Formula & Case & Theory & Result \\
\hline
third transition state in the aqueous cleavage of the Ge-O bond of Ge(OH)3-OH by H2O2 (keeping its O-O bond) & 3 further explicit waters, etchant at 1 mol/L, associative path; at this point: Ge-O breaks & ωB97M-V/SMD//B3LYP-D4 & Wiberg bond index of the Ge–O bond to the leaving group 0.09; IAO charge on the central Ge atom 1.76 e; intrinsic atomic orbital (IAO) charge of the departing oxygen -0.78 e \\
second transition state in the aqueous cleavage of the Ge-O bond of GeF3-OSiH3 (a cluster model of SiGe's oxide) by HF with H3O⁺ & 3 further explicit waters, etchant at 1 mol/L, its parts already together, associative path; at this point: Ge-O forms and H transfer & ωB97M-V/SMD//B3LYP-D4 & Wiberg bond index of the Ge–O bond to the leaving group 0.63; IAO charge on the central Ge atom 1.91 e; intrinsic atomic orbital (IAO) charge of the departing oxygen -0.94 e; forming-bond Ge–O Wiberg index 0.05 \\
the second intermediate in the aqueous cleavage of the Ge-O bond of GeCl(OH)2-OGeH3 (a cluster model of GeO2) by H2O2 (keeping its O-O bond) & 3 further explicit waters, etchant at 1 mol/L, associative path; at this point: adduct & ωB97M-V/SMD//B3LYP-D4 & Wiberg bond index of the Ge–O bond to the leaving group 0.48; IAO charge on the central Ge atom 1.59 e; intrinsic atomic orbital (IAO) charge of the departing oxygen -0.78 e \\
first intermediate in the aqueous cleavage of the Ge-O bond of Ge(OH)3-OSi(OH)3 (a cluster model of SiGe's oxide) by HF & 3 further explicit waters, etchant at 1 mol/L, associative path; at this point: adduct & ωB97M-V/SMD//B3LYP-D4 & Wiberg bond index of the Ge–O bond to the leaving group 0.65; IAO charge on the central Ge atom 1.77 e; intrinsic atomic orbital (IAO) charge of the departing oxygen -0.99 e; bond order (Wiberg) of the new Ge–F linkage 0.47 \\
first transition state in the aqueous cleavage of the Ge-O bond of Ge(OH)2F-OSiH3 (a cluster model of SiGe's oxide) by HF with H3O⁺ & 3 further explicit waters, etchant at 1 mol/L, its parts already together, associative path; at this point: Ge-F forms and H transfer & ωB97M-V/SMD//B3LYP-D4 & Wiberg bond index of the Ge–O bond to the leaving group 0.79; IAO charge on the central Ge atom 1.83 e; intrinsic atomic orbital (IAO) charge of the departing oxygen -0.96 e; forming-bond Ge–F Wiberg index 0.14 \\
fourth intermediate in the aqueous cleavage of the Ge-O bond of Ge(OH)3-OSiH3 (a cluster model of SiGe's oxide) by two HF & 3 further explicit waters, etchant at 1 mol/L, its parts already together, associative path; at this point: adduct & ωB97M-V/SMD//B3LYP-D4 & Wiberg bond index of the Ge–O bond to the leaving group 0.38; IAO charge on the central Ge atom 1.77 e; intrinsic atomic orbital (IAO) charge of the departing oxygen -0.83 e \\
the second intermediate in the aqueous cleavage of the Ge-O bond of Ge(OH)3-OSi(OH)3 (a cluster model of SiGe's oxide) by H3PO4 & 3 further explicit waters, etchant at 1 mol/L, associative path; at this point: adduct & ωB97M-V/SMD//B3LYP-D4 & Wiberg bond index of the Ge–O bond to the leaving group 0.30; IAO charge on the central Ge atom 1.76 e; intrinsic atomic orbital (IAO) charge of the departing oxygen -0.85 e \\
fourth transition state in the aqueous cleavage of the Ge-O bond of GeCl2(OH)-OGeH3 (a cluster model of GeO2) by water & 3 further explicit waters, in pure water, associative path; at this point: Ge-O breaks & ωB97M-V/SMD//B3LYP-D4 & Wiberg bond index of the Ge–O bond to the leaving group 0.18; IAO charge on the central Ge atom 1.43 e; intrinsic atomic orbital (IAO) charge of the departing oxygen -0.83 e \\